First-principles data

compound & theory & segregation energy relative to the bulk [eV] & shift in the Schottky barrier for electrons [eV] \\
\hline
substitutional selenium impurity at the amorphous-Ti0.50Si0.50-on-Si contact (sample 14, atomic plane 2, Si site 2, first shell of 2 Ti and 3 Si) & HSE06 + spin-orbit coupling & -2.03 & 0.248 \\
substitutional aluminum impurity at the amorphous-Ti0.50Si0.50-on-Si contact (sample 7, atomic plane 2, Si site 1, first shell of 1 Ti and 4 Si) & HSE06 + spin-orbit coupling & -1.10 & 0.236 \\